transition-state theory on HSE06-D3(BJ)//r²SCAN+rVV10 with a ωB97M-V cluster correction gives the etch step (*Si)3Si• + HCl(g) → (*Si)3SiCl + H(g) (the dangling bond taking Cl from HCl) on Si(111) with a single hydrogen atom chemisorbed on each first-layer silicon atom (1.15 nm² surface cell) (remark: r2SCAN+rVV10 missed its lab check on barriers; semilocal DFT tends to lower or remove radicals' barriers) a log10 of the reaction rate per free site in s⁻¹ from the gas phase at 1 Torr and 25 °C of -7.9, a log10 of the reaction rate per free site in s⁻¹ from the gas phase at 1 Torr and 250 °C of -2.8, a log10 of the reaction rate per free site in s⁻¹ from the gas phase at 1 Torr and 600 °C of 0.0 and a log10(k/s⁻¹) for barrier crossing from the adsorbed state at 25 °C of -0.7.